Simulation summary

gas-phase dissociative ionization e⁻ + InCl(OEt) → In(OEt)⁺ + Cl + 2 e⁻ | CCSD(T)//ωB97X-D3(BJ) (remark: not checked against measurements) | thermochemical threshold energy at 0 K 10.28 eV
gas-phase reaction e + CF3OCHF2 → CF3OCF2 + H⁺ + 2e, parent molecule: difluoromethyl trifluoromethyl ether | B2GP-PLYP-D3(BJ)//ωB97X-D3(BJ) (remark: this method's mean absolute error is over its lab check's limit) | thermochemical threshold energy at 0 K 17.93 eV
the gas-phase dissociative electron attachment e⁻ + GeCl2(NH3) → GeCl(NH3)⁻ (as loosely held pieces) + Cl | ωB97M-V//ωB97X-D3(BJ) (remark: not checked against measurements) | thermochemical threshold energy at 0 K 3.45 eV
gas-phase dissociative ionization e⁻ + dmbd → CH3C(CH2)C(CH2)2⁺ + H + 2 e⁻, parent molecule: 2,3-dimethyl-1,3-butadiene | ωB97M-V//ωB97X-D3(BJ) | thermochemical threshold energy at 0 K 11.56 eV